Computed values

Task: estimate the HISS result for V_O in amorphous In-Ga-Zn-O (In:Ga:Zn = 10:1:1 at. ratio) (177-atom cell, configuration 4) (remark: a learned potential made the glass; not checked against measurements; the neutral vacancy may ionise in a larger cell).
Answer: EC − ε(+2/0) with each charge state at its lowest-energy site -0.37 eV

Task: estimate the B2GP-PLYP-D3(BJ)//ωB97X-D3(BJ) result for the gas-phase dissociative electron attachment e⁻ + AlMe2(CH2Ph) → AlMe2⁻ + CH2Ph (remark: not checked against measurements; spin-contaminated).
Answer: thermochemical threshold at 0 K 2.35 eV

Task: estimate the r²SCAN+rVV10 on rescaled r²SCAN geometries result for P trapped at a vacancy of Si in NiSi (space group #62) (P adjacent to 6 Ni and 2 Si) (remark: not checked against measurements).
Answer: interstitial P–vacancy binding energy without zero-point correction (positive = attractive) 4.45 eV and trapping energy of interstitial phosphorus at the vacancy (positive if trapping is favourable, including r2SCAN zero-point energy) 4.45 eV

Q: What does ωB97X-D3(BJ) give for gaseous SnCl2(NHMe2)⁻ (doublet, anion of: dichloro(dimethylamine)tin)?
A: The minimum Sn–Cl distance between central atom and ligand is 2.618 Å, the largest Sn–Cl separation between centre and ligand is 3.022 Å, the Sn–N distance is 2.360 Å, the Cl–Sn–Cl angle is 149 °, the smallest angle subtended at tin by its chlorine and nitrogen neighbours is 67 ° and the widest Cl–Sn–N angle is 82 °.

Task: estimate the r²SCAN with semicore states result for a Ga atom (bonded to 4 O at 1.84 to 1.86 Å) in amorphous Ga2O3 (a-Ga2O3) (undefected host, quenched structure no. 4) (remark: such values missed their lab check; a learned potential made the glass).
Answer: C_Q(⁷¹Ga) 14.3 MHz

Q: What does LDA give for tetragonal (P42/nmc) Hf0.5Zr0.5O2 with Ti on 12.5% of the cation sites (clamped to the polar phase's (001) plane at +2% biaxial strain, in its own lowest orientation, one quasi-random Hf14Zr14Ti4O64 cell) (remark: the same calculation in r2SCAN+rVV10 missed its lab check; the tetragonal cell is distorted, and is tetragonal only on average)?
A: The mean static relative permittivity at constant strain is 33.5, the out-of-plane static dielectric constant (constant strain, c axis in plane) is 39.6, the lowest principal static dielectric constant at constant strain is 20.2, the intermediate principal static κ at fixed strain is 39.5 and the highest principal component of the static clamped-strain permittivity is 40.8.

Q: What does PBE0-D3(BJ)//ωB97X-D3(BJ) give for gaseous Mo(OAc)2⁻ (sextet, anion of: bis(acetato)molybdenum) (remark: the doublet is spin-contaminated, so the true gap may differ much; a ground state's spin is unsure)?
A: The doublet–sextet electronic energy gap, E(doublet) − E(sextet) is 0.72 eV.

Q: What does r²SCAN on HSE06 geometries give for a nearest-neighbor O(N)–V(Ga) pair in GaN (charge 0, spin 1, about Cs symmetry, nucleus: Ga with 4 N at 1.88 to 1.99 Å, 4.68 Å from the atom with the most spin) (remark: the ground state is unsure; the isotropic part lacks core polarization; in a test radical the isotropic part was over 25% off the all-electron value)?
A: The isotropic hf interaction constant a of ⁶⁹Ga is -16.6 MHz and the ⁶⁹Ga anisotropic hyperfine parameter b (A∥ = a + 2b) is 0.88 MHz.

Task: estimate the PBEsol ΔSCF on r²SCAN+rVV10 geometries result for a surface Ru atom (bonded to 6 Al and 4 Ru, and to Ti of the adsorbate; level with the adsorbate-free surface's top heavy atom) beside reacted TiBr4 (split into Br3Ti (on Al and Ru) and Br (on Ru)) on bare (110) face of RuAl (adsorption density 1.00 nm⁻²) (remark: its lab check passed, but had no case like this; its calibration, in a metal, may not carry over; other products may be lower).
Answer: ruthenium 3d5/2 electron binding energy below the Fermi level after calibration against a single experimental peak 279.15 eV

Q: What does PBE0-D3(BJ)//ωB97X-D3(BJ) give for gas-phase negative ion formation via e⁻ + HCOCl → ClCO + H⁻ (remark: not checked against measurements)?
A: The thermochemical threshold at 0 K is 3.19 eV.

Q: What does r²SCAN with spin–orbit coupling + Boltzmann transport with a constant mean free path give for Chevrel phase LiMo6Se8 (space group #148) (cell and coordinates from the r²SCAN meta-GGA) (remark: not checked against measurements)?
A: The orbital MR (B ⊥ I, Bλ = 100 T nm, three-axis average) is 1.2 %, the orbital MR (B ⊥ I, Bλ = 1000 T nm, three-axis average) is 43 %, the relative resistivity change from orbital motion in a longitudinal magnetic field, averaged over three axes at Bℓ = 100 T nm is 0.70 % and the relative resistivity change from orbital motion in a longitudinal magnetic field, averaged over three axes at Bℓ = 1000 T nm is 19 %.

Task: estimate the B2GP-PLYP-D3(BJ)//ωB97X-D3(BJ) result for the gas-phase dissociative ionization e⁻ + MnOF2 → MnOF⁺ + F + 2 e⁻ (remark: not checked against measurements; spin-contaminated).
Answer: thermochemical threshold at 0 K 14.10 eV